Compound & Symmetry & System & Theory & Remark & Result \\
\hline
adsorbed N(CH3)2 on RhAl(110) (mixed Al/Rh termination, P precoverage 5.9 nm⁻²) & - & supercell area of 1.01 nm² & rev-vdW-DF2 & the surface itself rearranges & sum of net atomic Bader charges over the adsorbate -0.65 e; adsorption-induced work function change -0.61 eV; upper end of the adsorbate's harmonic vibrational spectrum 3012 1/cm \\
osmium monosilicide & Pm-3m, cubic & substrate-free layer, 0.42 nm thick, parallel to the (110) plane, at 300 K, for charge transport in the [1-10] direction in a slab of 2 atomic planes & r2SCAN meta-GGA & not checked against measurements & width-normalized ballistic conductance 6.56 G₀/nm; ballistic conductance normalised to cross-sectional area 1.22 ×10¹⁵ S/m²; ballistic G/A as a fraction of the bulk value 2.68; σ/σ_bulk (same constant τ) 1.27 \\
amorphous oxide of Ga and Zn in the atomic ratio 5:1 & - & Ga atom (bonded to 4 O; to 5 O without the defect; 2.42 Å from the defect) at an O vacancy (charge +2; the missing O was bonded to 3 Ga; nearest metals Ga at 1.8 Å, Ga at 2.4 Å, Ga at 2.6 Å, Ga at 2.9 Å and Ga at 3.3 Å) & r2SCAN meta-GGA & not checked against measurements; a learned potential made the glass; includes a lasting rearrangement of the glass; without the cell's charged background, about 0.2 eV higher per unit of positive charge; with the core hole its sign may differ & initial-state Ga 1s binding energy relative to the average for gallium in the defect-free film 0.30 eV; initial-state chemical shift of the Ga 1s XPS binding energy from the same atom's defect-free value 0.06 eV \\
amorphous mixed oxide of indium, gallium and zinc in the atomic proportions 2:3:1 & - & In atom (with a share of the trapped electrons; neighbours O at 2.18, 2.25, 2.25, 2.37 and 2.42 Å; nearest metal Ga at 2.65 Å; 5.7 Å from the defect) at interstitial H (charge -1; as a hydroxyl; nearest metals Ga at 2.3 Å, Ga at 2.4 Å, In at 2.7 Å, In at 2.8 Å and In at 3.0 Å) & LAK ΔSCF on r2SCAN geometries & not checked against measurements; a learned potential made the glass; metals trap two of the electrons, and in HSE06 such forms are almost never as stable as charge +1; includes a lasting rearrangement of the glass; without the cell's charged background, about 0.2 eV higher per unit of positive charge & In 3d core-level shift (CLS) from the mean In binding energy in the pristine film -0.02 eV \\
α-cristobalite SiO2(101) with 4.9 single silanols per nm² & - & band of the antisymmetric Mo-Cl stretch of Cl bonded to Mo (one mode per cell) at the reacting site after the step O-MoCl4* + AlMe3 → O-MoMeCl3* + AlMe2Cl (earlier: MoCl5 binds at O-H and loses Cl as HCl), 1.6 nm² cell & rev-vdW-DF2 & such values missed their lab check in r2SCAN+rVV10; the product may have lower forms; less sure, as it couples to atoms that were held & harmonic normal-mode frequency 372 1/cm \\
rearranged form of fluorinated α-Al2O3(1-102), with terminal F and bridging F, after adsorbing 4.9 HF per nm² & - & reaction HF(g) → HF(surface, split or whole), 1.22 nm² supercell & r2SCAN+rVV10 & not checked against measurements; a rebuilt layer, which a real surface needn't reach & integral reaction energy at this coverage, averaged from zero coverage -1.49 eV; coverage-averaged reaction energy, 3.3 nm⁻² → this coverage -1.19 eV \\
reaction AlH(EtCp)* → Al(EtCp)* + H* on Al/Ru-terminated RuAl(110) & - & - & r2SCAN+rVV10//rev-vdW-DF2 & this method puts whole depositions too far uphill; an adsorbate's ring lies on the surface, and has nearly left its metal; the slab's lower magnetic state isn't used & ΔE of reaction with adsorbates at infinite separation -0.17 eV \\
reaction in which water breaks the Si-F bond of aqueous Si(OH)3-F & - & associative route in pure H₂O, 2 explicit waters in addition to the reactants & LC-ωPBE-D3(BJ)/SMD//B3LYP-D4 & this method missed its lab check; the change with temperature is unreliable & decadic logarithm of the Eyring–Polanyi rate per bond in s⁻¹ at 80 °C in neat water -0.3; decadic logarithm of the Eyring–Polanyi rate per bond in s⁻¹ at 160 °C in neat water 0.3 \\
B substituting for Si at the Σ5 (210)[001] symmetric tilt grain boundary in diamond-cubic Si & - & substituting for Si 3.6 Å from the boundary plane, charge -1, one solute atom per 0.99 nm² & r2SCAN meta-GGA & not checked against measurements; no finite-size charge correction & E_seg relative to a substitutional site in bulk Si (negative if bound) 0.04 eV \\
amorphous mixed oxide of indium, gallium and zinc in the atomic proportions 5:1:6 & - & O atom (bonded to 2 In and 2 Zn; 3.55 Å from the defect) at interstitial H (charge -1; as a hydroxyl; nearest metals In at 2.7 Å, Zn at 2.7 Å, Ga at 2.8 Å, Zn at 2.8 Å and Zn at 3.3 Å) & HSE06 on r2SCAN geometries & such values missed their lab check; a learned potential made the glass; it may ionize in a larger cell; metals trap two of the electrons, and in HSE06 such forms are almost never as stable as charge +1 & ¹⁷O quadrupole coupling C_Q (eQV_zz/h) -2.32 MHz \\
Zn-site-doped InGaZnO4 (R3m, Zr/(Zr + Zn) = 4 at.%, N_Zr = 4.9×10²⁰ cm⁻³) & - & host crystal with unmixed Ga and Zn layers at its undoped r2SCAN lattice constants, regularly spaced neutral dopants, without spin-orbit effects & r2SCAN meta-GGA & not checked against measurements & EF − E_CBM of the pure host at equal electron concentration with a homogeneous compensating background charge 1.140 eV \\
amorphous mixed oxide of indium, gallium and zinc in the atomic proportions 3:1:1 & - & In atom (bonded to 5 O; 3.66 Å from the defect) at an O vacancy with one H 3.4 Å away (charge -1; as H on metal; the missing O was bonded to 2 In, 1 Ga and 1 Zn; the metals nearest to the vacant site are In at 1.9 Å, In at 1.9 Å, In at 2.5 Å, Zn at 2.5 Å and Ga at 3.3 Å) & r2SCAN meta-GGA & such values missed their lab check, which had only other elements; a learned potential made the glass; metals trap two of the electrons, and in HSE06 such forms are almost never as stable as charge +1 & quadrupole coupling constant C_Q of ¹¹⁵In 317 MHz; quadrupole asymmetry parameter η 0.39 \\
cubic diamond (carbon) & - & Fe(C), charge +1, spin 1/2, about D2d symmetry, nucleus: C with 3 C at 1.51 Å and 1 Fe at 1.75 Å, 1.75 Å from the atom with the most spin, mean of 4 alike & HSE06 hybrid DFT & - & ¹³C isotropic hyperfine parameter a_iso -26.8 MHz; axial component b of the carbon-13 hyperfine tensor (A∥ = a + 2b) -4.09 MHz; local spin population from Voronoi analysis -0.056 electrons; Ns↑ − Ns↓ in the atom's PAW sphere -0.005 electrons; p-projected spin magnetization within the atom's PAW sphere -0.046 electrons \\
In_As close to the HfO2–InAs(001) interface, InAs In-terminated & - & 1.1 Å into the InAs from interface 2, the lower cation-terminated (001) face of InAs against HfO2, at a site bonded to 4 In & HISS & one site in one model; includes a wider rearrangement of the stack; not converged with the cell's size; the same calculation in HSE06 missed its lab check & spacing of the (q/q−1) and (q+1/q) charge transition levels, U_eff = ε(q/q−1) − ε(q+1/q), at q = +3 -0.94 eV \\
monoclinic hafnium oxide & P21/c, monoclinic & nearest-neighbor Ta(Hf)–Al(Hf) pair, charge +1, spin 1/2, about C1 symmetry, nucleus: O with 1 Al at 1.84 Å and 2 Hf at 2.04 to 2.14 Å, 2.64 Å from the atom with the most spin & DD-PBE0 on HSE06 geometries & a lower, rearranged state exists & ¹⁷O hyperfine coupling (Axx + Ayy + Azz)/3 -8.51 MHz; A_dip(¹⁷O) (A∥ = A_iso + 2A_dip) -8.18 MHz; quadrupolar coupling constant χ of oxygen-17 -1.18 MHz; local spin population from Voronoi analysis 0.046 electrons \\
SiHCl3* → SiHCl2* + Cl* on Si-terminated CoSi2(111) with 16.1 Si/nm² preadsorbed & - & supercell area of 1.12 nm² & rev-vdW-DF2 & this method missed its lab check on clean surfaces' barriers & energy barrier for the surface reaction from the adsorbed initial state 0.61 eV; reverse Ea relative to isolated adsorbed products 1.45 eV; ETS relative to the gas-phase reactant 0.25 eV \\